Within r2SCAN, TiSe3 (P21/m) is found to have a volume of 22.6 A^3/atom.
Within r2SCAN, a TiSi₂O₆(021) slab (C2/m) is found to have a surface energy γ of 0.98 J/m2.